HISS predicts that HfLi3AuHg (P3m1) (remark: doubtful: the cell and its end members may not have kept one structure) has an energy relative to the composition-weighted average of HfAu4Hg and HfLi4Hg in their C2/m forms of -240.6 meV/atom.
HISS+SOC gives a (010) film of TaWMo2 (about 9 Å thick (on the ordered crystal's own axes), with Ti for the outermost Mo) a mean density of states in a window of roughly ±0.2 eV centred on EF of 0.764 states/eV per atom.
HSE06 predicts that a (001) slab of FeRh2Al8 (roughly 11 angstroms thick, using the ordered phase's crystallographic axes) (remark: not the ground state; doubtful) has a DOS spin polarization near EF of 4.70 %.
PBEsol gives a neutral O vacancy (next to 2 Mg and 2 Ni) in MgNi2O5 (C2221) (32-atom cell, from the pure elements) a formation energy of 3.44 eV.
HISS gives a (010)-oriented Pd4Cu3In2 surface (C2/m) (6.0 Å slab) (remark: doubtful: it includes the strain energy of another functional's geometry) a surface energy γ of 1.31 J/m^2.
r²SCAN predicts that Li substituting for Ti in B2 TiCo (Pm-3m) (1 in 16) has a lattice constant a of 2.978 Å, a doped-site bond distance d_avg, averaged over the 8 nearest neighbours of 2.641 Å and an atomic volume change ΔΩ/Ω0 of -1.008 %.
PBEsol gives BaAg4As2 (P4_2/mnm) an atomic volume of 20.5 Å³ per atom.
r2SCAN+rVV10 predicts that Ge-site As (next to 1 Al, 3 Mg and 3 Y) in MgYAlGe2 (P3m1) (sublattice concentration 1/12) (remark: doubtful) has a mean density of states in a window of roughly ±0.4 eV centred on EF of 0.153 states/eV per atom.
PBEsol gives Mn-site Cu in ScMnPd6 (P4/mmm) (sublattice concentration 1/4) a ΔE_sub of 0.63 eV.
PBEsol gives the (100) surface of AuAg (Pmma) (11.9 Å film) a mean density of states in a window of roughly ±0.2 eV centred on EF of 0.308 states/eV per atom.
r2SCAN+SOC predicts that AuSnBi (F-43m) has a calculated VBM–CBM gap of 0.00 eV.
LDA gives a (101)-oriented Mg3Ge2 surface (P4_32_12) (9.9 Å slab) (remark: doubtful: it includes the strain energy of another functional's geometry) a surface energy γ of 0.76 J/m^2.